First-principles data

When 5-atom W cluster on CH3-covered Si(111) with full coverage of one CH3 on each top-layer Si atom (lowest-energy isomer identified, without surface reaction) is calculated with DFT (PBEsol) (remark: the same calculation in r2SCAN+rVV10 missed its lab check), the formation energy per metal atom (reference: bulk metal) is 4.08 eV and the per-atom atomization energy of the supported cluster, to free atoms and the bare surface is 5.07 eV. When the etch step (*O)3Si(CH3) + HF(g) + HF(g) → (*O)2SiF(CH3) + *OH + HF(g) (HF breaking the Si-O back bond, with a second HF as the proton's relay) on a-SiO2 surface at a coverage of 4.1 Si-CH3 nm⁻² (reacting Si initially has nearest neighbors O at 1.61, 1.64 and 1.66 Å and C at 1.84 Å and loses its bond to the one at 1.66 Å, 1.45 nm² cell) is calculated with HSE06-D3(BJ)//r2SCAN+rVV10 (remark: may include the release of crowding strain; one patch of a glass that a learned potential made; one site of one small amorphous model), the calculated E_LUMO − E_HOMO of the reacted thin slab (surface states counted, any gas product removed) is 6.75 eV, the top of the slab's occupied states relative to vacuum at the end of the step, with any evolved gas removed is -7.67 eV and the slab LUMO energy vs. vacuum after reaction, with any gas-phase product removed is -0.93 eV. We ran r2SCAN+rVV10//rev-vdW-DF2 on N2_ads → 2 N_ads on Ru(0001) (NH precoverage = 9.8 nm⁻²) (lateral cell area: 1.02 nm²) (remark: the same calculation in rev-vdW-DF2 missed its lab check on clean surfaces' barriers; the barrier may be too high, as the path starts above the reactants' lowest state; the layer rearranges into a higher form than its reference, and a lower one may exist) and found that its reverse barrier height, Eb,rev, from products at infinite separation on the surface is 2.19 eV, its TS energy vs. gas-phase reactant is 1.97 eV and its ETS(covered) − ETS(clean), both relative to the gas phase is 1.36 eV. We ran PBEsol ΔSCF on r2SCAN geometries on the Sn–Mg complex (Sn_Hf–Mg_Hf) in monoclinic hafnium(IV) oxide (charge 0, atom: O with 1 O at 1.49 Å, 1 Mg at 2.06 Å and 1 Hf at 2.20 Å, 2.1 Å from the defect) (remark: such values missed their lab check; less sure, as charge may have moved towards the hole) and found that its oxygen 1s core-electron binding energy minus its value at the same site in the defect-free lattice is 1.95 eV and its O 1s binding energy minus its site-averaged value in the defect-free lattice is 1.71 eV.